Calculated properties

Q: What does PBE0-D3(BJ)//ωB97X-D3(BJ) give for the gas-phase abstraction Ti(CH3)2Cp2 + CH3 → Ti(CH2)(CH3)Cp2 + CH4 (remark: the same calculation in ωB97M-V missed its lab check on transition metals' reaction enthalpies)?
A: The Δ$_{r}$H(298 K) is -36.2 kJ/mol.

Task: estimate the CCSD(T)//ωB97X-D3(BJ) result for the gas-phase reaction SnCl$_{4}$ + CH$_{3}$CH$_{2}$OH → Sn(CH$_{3}$CH$_{2}$O)Cl$_{3}$ + HCl.
Answer: Δ$_{r}$H(298 K) 40.3 kJ/mol

Task: estimate the r2SCAN-D4//ωB97X-D3(BJ) result for the gas-phase oxidative addition Ir(CH2CHCH2)(CO)2 + H2O → IrH(CH2CHCH2)(OH)(CO)2 (remark: the same calculation in ωB97M-V missed its lab check on transition metals' reaction enthalpies).
Answer: Δ$_{r}$H(298 K) 14.2 kJ/mol

Q: What does PW6B95-D3(BJ)//ωB97X-D3(BJ) give for the gas-phase abstraction Ga(CH3)3 + CF3 → Ga(CH2)(CH3)2 + CHF3?
A: The Δ$_{r}$H(298 K) is -21.9 kJ/mol.

Task: estimate the r2SCAN-D4//ωB97X-D3(BJ) result for the gas-phase protolysis Ru(CH3)Cp(CO)2 + HCl → Ru(CH3)Cl(CO)2 + CpH (remark: the same calculation in ωB97M-V missed its lab check on transition metals' reaction enthalpies).
Answer: Δ$_{r}$H(298 K) 100.2 kJ/mol

Q: What does r2SCAN-D4//ωB97X-D3(BJ) give for the gas-phase ligand exchange MoCp2Cl2 + Al(CH3)3 → Mo(CH3)Cp2Cl + Al(CH3)2Cl (remark: not checked against measurements)?
A: The Δ$_{r}$H(298 K) is -51.0 kJ/mol.

Task: estimate the ωB97M-V//ωB97X-D3(BJ) result for the gas-phase ligand-exchange reaction Pt(acac)2 + SiH$_{2}$I$_{2}$ → Pt(acac)I + SiH$_{2}$IOC(CH$_{3}$)(CHC(CH$_{3}$)(O)) (acac: acetylacetonate) (remark: not checked against measurements).
Answer: Δ$_{r}$H(298 K) 68.1 kJ/mol, Gibbs free energy of reaction at 100 °C and 1 bar 48.6 kJ/mol, Gibbs free energy of reaction at 200 °C and 1 bar 43.4 kJ/mol, Gibbs free energy of reaction at 300 °C and 1 bar 38.2 kJ/mol and Gibbs free energy of reaction at 400 °C and 1 bar 33.0 kJ/mol

Q: What does PW6B95-D3(BJ)//ωB97X-D3(BJ) give for the gas-phase ligand exchange Rh(CH3)F5 + Al(CH3)3 → Rh(CH3)2F4 + Al(CH3)2F (remark: not checked against measurements; a species has a lower, rearranged form; a species is a high-lying quartet, not what would really form)?
A: The Δ$_{r}$H(298 K) is -381.6 kJ/mol.

Task: estimate the ωB97M-V//ωB97X-D3(BJ) result for the gas-phase protolysis Pt(MeCp)(CH3)3 + CH3C(O)OH → Pt(CH3C(O)O)(MeCp)(CH3)2 + CH4 (remark: this method missed its lab check on transition metals' reaction enthalpies).
Answer: Δ$_{r}$H(298 K) -22.5 kJ/mol, Gibbs free energy of reaction at 100 °C and 1 bar -6.0 kJ/mol, Gibbs free energy of reaction at 200 °C and 1 bar -1.6 kJ/mol, Gibbs free energy of reaction at 300 °C and 1 bar 2.9 kJ/mol and Gibbs free energy of reaction at 400 °C and 1 bar 7.3 kJ/mol

Q: What does PBE0-D3(BJ)//ωB97X-D3(BJ) give for the homogeneous gas reaction W(CH$_{3}$)$_{6}$ + O → W(CH$_{2}$)(CH$_{3}$)$_{5}$ + OH (abstraction by O) (remark: the same calculation in ωB97M-V missed its lab check on transition metals' reaction enthalpies; a species has a lower, rearranged form)?
A: The Δ$_{r}$H(298 K) is -31.7 kJ/mol.

Q: What does ωB97M-V//ωB97X-D3(BJ) give for the vapor-phase ligand metathesis of VCl$_{4}$ with Al(C$_{2}$H$_{5}$)$_{3}$ giving V(C$_{2}$H$_{5}$)Cl$_{3}$ and Al(C$_{2}$H$_{5}$)$_{2}$Cl (remark: not checked against measurements)?
A: The Δ$_{r}$H(298 K) is -79.3 kJ/mol, the Gibbs free energy of reaction at 100 °C and 1 bar is -85.2 kJ/mol, the Gibbs free energy of reaction at 200 °C and 1 bar is -87.4 kJ/mol, the Gibbs free energy of reaction at 300 °C and 1 bar is -89.8 kJ/mol and the Gibbs free energy of reaction at 400 °C and 1 bar is -92.2 kJ/mol.

Task: estimate the PBE0-D3(BJ)//ωB97X-D3(BJ) result for the gas-phase reaction MoH2Cp2 + SiH(NH2)3 → MoH3Cp + Si(NH2)3(cyclo[CHCHCHCHCH]) (second reactant: a molecular model of a hydride on nitride; surface modeled: silicon nitride) (remark: not checked against measurements).
Answer: Δ$_{r}$H(298 K) 300.2 kJ/mol